Simulation summary

amorphous HfO2 on an amorphous InGaZnO4 substrate, O atom (bonded to 4 Hf at 2.11 to 2.36 Å; 2.7 Å from the defect's centre; 3.4 Å into the amorphous HfO2 from the interface) at an O vacancy (charge +2; 1.9 Å into the amorphous HfO2 from the interface) in a stack
functional: PBEsol ΔSCF on HSE06 geometries
remark: atoms' shifts narrowly missed their lab check; one small model of the interface; includes a wider rearrangement of the stack; atoms move off their sites; the defect has rebonded away from its first site
O 1s BE shift vs. the same atom without the defect: 0.46 eV
O 1s binding-energy shift excluding final-state screening, vs. the same atom with no defect: 0.38 eV
core-hole screening contribution to the O 1s shift with respect to the same atom in the absence of the defect: 0.08 eV

Ge3 N4 in #176, β-Si3N4-type structure, in tension along [0001], other stresses relaxed
functional: PBEsol
remark: the same calculation in r2SCAN missed its lab check
ideal tensile strength (first maximum of the true stress): 34.7 GPa

the reaction Cu(CF3C(O)CC(CF3)O)(vtms)* → Cu(vtms)* + CF3C(O)CC(CF3)O* on Al/Cu-terminated θ-CuAl2(101), vtms: vinyltrimethylsilane, SiC5H12
functional: RPBE//rev-vdW-DF2
remark: this method puts whole depositions too far uphill; a bond is so stretched that an adsorbate may be little more than its pieces
energy of reaction with all species adsorbed separately: -0.27 eV

amorphous HfO2 surface at a coverage of 6.7 F atoms per nm², surface Hf atom (bonded to 4 O and 2 F, and to O of the adsorbate; 3.3 Å below the adsorbate-free surface's top heavy atom) beside intact adsorbed H2O2, coverage 0.84 per nm²
functional: HSE06 ΔSCF on r2SCAN+rVV10 geometries
remark: its lab check passed, but had no case like this; one small patch, and a learned potential made the glass; the surface is metastable, as it has a lower form; its calibration, in a metal, may not carry over; a bond of the surface opens; less sure for a transition metal in a compound
Hf 4f7/2 BE (vs. E_vac of the adsorbate-free surface, one-point calibration to experiment): 22.75 eV

COOH adsorbed on Ru(10-15) precovered with 1.2 dmbd per nm², 1.69 nm² cell, dmbd: 2,3-dimethylbutadiene
functional: r2SCAN+rVV10//rev-vdW-DF2
remark: the same calculation in rev-vdW-DF2 missed its lab check on clean surfaces
reaction energy to form it from the gases H2O, CH4 and H2: 0.79 eV

amorphous In-Ga oxide (In:Ga = 3:1), O atom (bonded to 3 In; 3.00 Å from the defect) at an O vacancy with one H 2.3 Å away (charge -1; as H on metal; the missing O was bonded to 3 In; the metals nearest to the vacant site are In at 1.3 Å, In at 2.0 Å, In at 2.5 Å, In at 3.7 Å and In at 3.8 Å)
functional: r2SCAN
remark: such values missed their lab check; a learned potential made the glass; the structure isn't a minimum in HSE06; it may ionize in a larger cell; metals trap two of the electrons, and in HSE06 such forms are almost never as stable as charge +1
C_Q(¹⁷O): 5.67 MHz
quadrupolar asymmetry parameter ηQ: 0.05

amorphous SiO2 (4.1 F nm⁻²), etch step (*O)SiF3 + H(g) → *O• + SiHF3(g) (H• breaking the last Si-O back bond, from the Si side; once the site has reacted with 2 HF), at a site where one Si atom starts bonded to F at 1.56, F at 1.57, F at 1.57, O at 1.60 Å, 1.45 nm² cell
functional: rev-vdW-DF2//r2SCAN+rVV10
remark: r2SCAN+rVV10 missed its lab check on barriers; one patch of a glass that a learned potential made; one site of one small amorphous model; other bonds change too; semilocal DFT tends to lower or remove radicals' barriers; the surface is metastable, as it has a lower form
Ea (relative to an intermediate): 1.72 eV
TS energy relative to separated reactants: 1.63 eV
reverse reaction barrier with an intermediate as the initial state: 1.31 eV
max_(i<j) (Ej − Ei) along the reaction path, including desorption: 2.03 eV

beta-Ga2O3 in C2/m, Ca on Ga's site next to Hf on Ga's site, charge 0, on the Ga site with 6 O at 1.94 to 2.07 Å, atom: Ca with 6 O at 2.16 to 2.35 Å, part of the defect
functional: r2SCAN
ground-state partial charge on calcium from Bader analysis: 1.55 e

CH3CH* dissociation to CH3* + CH* on NiAl(100)-Al
functional: harmonic transition-state theory on optB88-vdW//rev-vdW-DF2
remark: the same calculation in rev-vdW-DF2 missed its lab check on barriers
log10(kf/s⁻¹) at 200 °C: -6.6
log10(kf/s⁻¹) at 300 °C: -3.1
log10(kf/s⁻¹) at 400 °C: -0.6
log10(k_rev/s⁻¹) at 300 °C, per site at unit coverages: -8.9

amorphous indium gallium oxide with an atomic In:Ga ratio of 1:2, Ga atom (neighbours O at 1.92, 1.94, 2.00 and 2.01 Å; H at 1.56 Å; nearest metal Ga at 2.89 Å; 1.56 Å from the defect) at interstitial H (charge -1; as H on metal; nearest metals Ga at 1.6 Å, In at 2.5 Å, Ga at 2.7 Å, Ga at 2.8 Å and In at 3.5 Å)
functional: r2SCAN
remark: not checked against measurements; a learned potential made the glass; usually not the lowest form at this charge; includes a lasting rearrangement of the glass; without the cell's charged background, about 0.2 eV higher per unit of positive charge; with the core hole its sign may differ
initial-state Ga 1s core-level shift (CLS) from the mean Ga binding energy in the defect-free film: -0.37 eV
defect-induced initial-state shift in the Ga 1s binding energy of the same atom: -0.45 eV

Si, C in an interstitial position next to Ge at a substitutional site (C_i–Ge_Si), net spin 1 μB at charge +1 and 0 μB at charge 0
functional: HSE06 + one-dimensional multiphonon theory
remark: other routes probably dominate; such values missed their lab check badly, and real capture can be far faster
electron capture cross section by direct multiphonon emission at 300 K for the defect in charge state +1: 1.3e-23 cm²
electron capture cross section by direct multiphonon emission at 450 K for the defect in charge state +1: 4.2e-22 cm²
electron capture coefficient Cn at 300 K by direct multiphonon capture, initial charge state +1: 2.6e-16 cm³/s
activation energy of the electron capture cross-section near 300 K, charge state +1: 0.20 eV
hole capture cross-section σp at 300 K via direct multiphonon emission, defect charge q = 0 before capture: 6.9e-16 cm²
hole capture cross-section σp at 150 K via direct multiphonon emission, defect charge q = 0 before capture: 4.2e-16 cm²

La,Mo co-doped antipolar orthorhombic Pbca ZrO2 with 6.25% La and 3.12% Mo on the cation sites, stress-free, one quasi-random Zr29La2MoO64 cell
functional: PBEsol
remark: not checked against measurements
min(apc, bpc, cpc): 5.061 Å
bpc (apc ≤ bpc ≤ cpc): 5.106 Å
longest pseudocubic axis: 5.268 Å